PBEsol gives Pt2NiPdGe2Si2 in Pm (2 + 2 superlattice) a mean nearest-neighbour (NN) distance of nickel for a coordination number of 10 of 2.589 Å and a mean nearest-neighbour (NN) distance of palladium for a coordination number of 10 of 2.665 Å.
PBE gives CoNiGeSi in P21/m (1 + 1 superlattice) a mean nearest-neighbour (NN) distance of nickel for a coordination number of 10 of 2.570 Å and a mean nearest-neighbour (NN) distance of cobalt for a coordination number of 10 of 2.510 Å.